First-principles data

Task: estimate the r²SCAN result for the (110) face of MnNiAl₂ (P4/mmm) (4.0 Å thick).
Answer: mean density of states in a window of roughly ±0.2 eV centred on EF 0.528 states/eV per atom, degree of spin polarisation around EF -5.07 % and maximum local spin moment 3.950 Bohr magnetons

Task: estimate the r²SCAN result for a neutral W vacancy in a sheet of WS2 (under +1.2% of biaxial strain in its plane, 36-atom cell).
Answer: ionization potential (IP) 5.83 eV

Q: What does revPBE give for ZnCdO₂ (P4̄m2)?
A: The mean atomic volume is 14.8 Å³/atom.

Task: estimate the optB86b-vdW result for the (100) face of Lu₂Pd₂In (P4/mbm) (11.3 Å thick).
Answer: electron work function 3.55 eV

Task: estimate the LDA+U result for HfTiN2Cl2 (P21/m) (remark: doubtful).
Answer: effective mass of electrons 0.58 m0

Task: estimate the r²SCAN+rVV10 result for the (100) face of TiPdSi₂ (Pmn2₁) (7.8 Å thick) (remark: doubtful: it includes the strain energy of another functional's geometry).
Answer: specific surface energy 1.42 J m-2

Task: estimate the PBEsol+D3(BJ) result for In replacing Zn (InZn) in CuZn (R3̄m) (1 in every 16 substituted).
Answer: mean density of states in a window of roughly ±0.4 eV centred on EF 0.263 states/eV per atom

Q: What does LDA give for S replacing N (SN) in delta-titanium mononitride (1 in every 16 substituted) (remark: doubtful: it includes the strain energy of another functional's geometry)?
A: The ΔE_sub is 3.35 eV.